DFT (LDA) run on ordered PbS0.5Se0.5 (R-3m), (11-20) facet, t_film = 4.2 Å finished: valence band maximum below the vacuum level = 4.9 eV
DFT-PBE run on Fe2GaAs (iron gallium arsenide) (P21), (100) facet, t_film = 4.5 Å (remark: doubtful) finished: valence band maximum below the vacuum level = 4.4 eV
DFT-PBEsol run on WC (Fm-3m) finished: lattice parameter a = 4.350 Å, calculated density = 15.80 g/cm^3, average nearest-neighbor distance ⟨dNN⟩ = 2.175 Å, mean nearest-neighbour (NN) distance of tungsten for a coordination number of 6 = 2.175 Å; vs measured: a = 4.252 Å (β, B1 (rock-salt), single-phase cubic); WC (P-6m2): density 15.77 g/cm³ (X-ray)
HSE06@PBE run on ordered Hf0.5Zr0.5O2 (P-4m2), neutral point defect Vac_{Zr}, supercell of 24 atoms finished: computed widest band gap in the vicinity of the Fermi level = 3.452 eV, computed occupied-unoccupied gap = 1.550 eV, total magnetic moment per cell = 4 μ_B, maximum spin magnetic moment on a single atom = 0.416 μ_B
PBE+D3(BJ) run on ordered Cd0.5Zn0.5Te (R3m), neutral point defect Vac_{Te} (next to 1 Cd and 3 Zn), relative to the pure elements, supercell of 28 atoms (remark: doubtful: it includes the strain energy of another functional's geometry) finished: energy of formation = 3.0 eV
r2SCAN+rVV10 run on AlGa2N3 (aluminum gallium nitride) (Fmm2) finished: lattice parameter a = 5.677 Å, unit cell dimension b = 9.845 Å, lattice constant c = 5.325 Å, calculated density = 4.651 g/cm^3, average nearest-neighbor distance ⟨dNN⟩ = 1.818 Å, average spacing between adjacent layers = 2.839 Å
DFT-PBEsol run on chalcopyrite copper indium selenide finished: lattice parameter a = 5.767 Å, lattice constant c = 11.61 Å; vs measured: a = 5.8, c = 11.5 Å (chalcopyrite)
DFT-PBEsol run on CuAgInSn intermetallic (P3m1), (11-20) facet, t_film = 8.5 Å finished: density of states within about 0.2 eV of the Fermi energy = 0.339 states/eV per atom
SCAN run on Ga4As3P (P-43m) finished: volume per atom = 22 Å^3/atom
DFT-PBE run on NiCu4 intermetallic (C2/m), (001) facet, t_film = 16.3 Å finished: E_surf = 1.5 J m⁻²
DFT-PBE run on ordered In0.75Ga0.25Sb (Cm), (010) facet, t_film = 9.3 Å finished: E_surf = 0.3 J m⁻²
DFT-PBE run on IrCoNiSi6 (iridium cobalt nickel silicide) (I4mm) finished: density of states within about 0.2 eV of the Fermi energy = 0.283 states/eV per atom
DFT-PBE run on phenacite-type trigermanium tetranitride, (0001) facet, t_film = 4.7 Å finished: valence band maximum below the vacuum level = 6.1 eV
DFT-PBE run on NbN (niobium(III) nitride) (Amm2), point defect Ta_{Nb}, 6.25% Ta doping, -1.2% biaxial strain in the (10-10) plane finished: lattice parameter a = 2.846 Å, unit cell dimension b = 2.924 Å, lattice constant c = 5.163 Å, ⟨dNN⟩ (dopant site, 6-fold coordination) = 2.211 Å, relative variation of the volume per atom = -0.011 %
PET-OMat-S (machine-learned potential) run on L10 MnGa (P4/mmm), (110) surface, 15.1 Å film finished: E_surf = 1.3 J m⁻²
DFT-PBEsol run on GaB6As (C2), neutral O interstitial, 32-atom cell (remark: doubtful: the average over energy may be far from the value at the Fermi level itself, and can even change the other way) finished: density of states within about 0.4 eV of the Fermi energy = 0.076 states/eV per atom